{"compound": "Ga3PAs2", "space_group": "I-4m2", "method": "r2SCAN+rVV10", "elastic modulus C33 [GPa]": 124.6, "elastic modulus C44 [GPa]": 62.79, "Hill-averaged Poisson ratio": 0.236, "theoretical Vickers hardness (H_v, empirical model) [GPa]": 7.628, "polycrystalline longitudinal elastic wave velocity v_l [km s⁻¹]": 5.423, "transverse sound velocity v_t of the polycrystalline aggregate [km s⁻¹]": 3.186}
{"compound": "AlInGa4N6", "space_group": "Cm", "system": "+0.75% shear strain between [100] and [010]", "method": "SevenNet-l3i5 (machine-learned potential)", "elastic strain energy [meV/atom]": 0.179, "shear stress [GPa]": 0.630}
{"compound": "SnGe", "space_group": "Fmmm", "system": "shear strain of +2.4% between the [100] and [010] directions", "method": "CHGNet 0.3.0 (machine-learned potential)", "remark": "doubtful: it relaxed to a cell whose proportions differ from the given one's by over 8%", "elastic strain energy [meV/atom]": -2.106, "shear stress [GPa]": -0.100}
{"compound": "monoclinic AlNbO4", "space_group": "C2/m", "system": "+1.8% shear strain between [001] and [010]", "method": "GGA-PBEsol", "average nearest-neighbor distance ⟨d_NN⟩ [Å]": 1.859, "shortest Al–neighbor distance in the first coordination shell [Å]": 1.853, "longest Al bond length in the first coordination shell [Å]": 1.978}